DFT results

Within r²SCAN, Nb<sub>2</sub>CN [P4/mmm, No. 123] (shear strain of +1.5% between the [001] and [110] directions) is found to have an average band velocity magnitude at E<sub>F</sub> of 7.964 10⁵ m/s, an energy difference ΔE with respect to the unstrained lattice of 1.073 meV per atom and a shearing stress of 2.137 GPa. NiCu [P-6m2, No. 187] was studied in PBEsol, where its average band velocity magnitude at E<sub>F</sub> equals 3.447 10⁵ m/s. ScBN<sub>2</sub> [P-6m2, No. 187] (at the lattice parameters of AlBN<sub>2</sub>) was studied in rVV10, where its average band velocity magnitude at E<sub>F</sub> equals 2.934 10⁵ m/s. Within PBEsol, LiGa<sub>3</sub> [Pm-3m, No. 221] (at the lattice parameters of LuGa<sub>3</sub>) (remark: doubtful) is found to have an average band velocity magnitude at E<sub>F</sub> of 11.31 10⁵ m/s and a polycrystalline P-wave velocity of 3.266 km s⁻¹. ZrN [P63/mmc] (-3% uniaxial strain along [1-100], other dimensions held) was studied in r²SCAN (remark: doubtful), where its average band velocity magnitude at E<sub>F</sub> equals 4.785 10⁵ m/s. ZnSiBi<sub>2</sub> [P4/mmm, No. 123] was studied in r²SCAN (remark: doubtful), where its average band velocity magnitude at E<sub>F</sub> equals 10.08 10⁵ m/s. AuAg<sub>3</sub> [Cmmm, No. 65] was studied in PBE (remark: doubtful), where its average band velocity magnitude at E<sub>F</sub> equals 11.44 10⁵ m/s. PdAu [R-3m, No. 166] (-1.2% uniaxial deformation along [1-100]) was studied in rev-vdW-DF2, where its average band velocity magnitude at E<sub>F</sub> equals 5.008 10⁵ m/s, its energy difference ΔE with respect to the unstrained lattice equals 0.737 meV per atom and its longitudinal stress in uniaxial tension (+) or compression (−) equals -1.369 GPa. B2 TiOs [Pm-3m, No. 221] was studied in PBEsol (remark: doubtful), where its average band velocity magnitude at E<sub>F</sub> equals 6.857 10⁵ m/s. Sn<sub>2</sub>GeSi [R3m, No. 160] (-1% uniaxial deformation along [0001]) was studied in PBEsol (remark: doubtful), where its average band velocity magnitude at E<sub>F</sub> equals 4.643 10⁵ m/s. Within LDA (VWN), omega-phase Ti is found to have an average band velocity magnitude at E<sub>F</sub> of 2.351 10⁵ m/s. CdAgCu<sub>2</sub> [P4/mmm, No. 123] was studied in revPBE (remark: doubtful), where its average band velocity magnitude at E<sub>F</sub> equals 11.30 10⁵ m/s. InBBi2 [R3m] (on the lattice of InBSb2) was studied in PBEsol (remark: doubtful), where its average band velocity magnitude at E<sub>F</sub> equals 5.178 10⁵ m/s. HfZrCSe [R3m, No. 160] was studied in PBE (remark: doubtful), where its average band velocity magnitude at E<sub>F</sub> equals 5.339 10⁵ m/s. bcc Sb was studied in PBE (remark: doubtful), where its average band velocity magnitude at E<sub>F</sub> equals 13.92 10⁵ m/s and its ΔE (vs. Pm-3m phase) equals 169.1 meV per atom. Ni<sub>3</sub>Al [Fm-3m, No. 225] was studied in WC, where its average band velocity magnitude at E<sub>F</sub> equals 2.987 10⁵ m/s.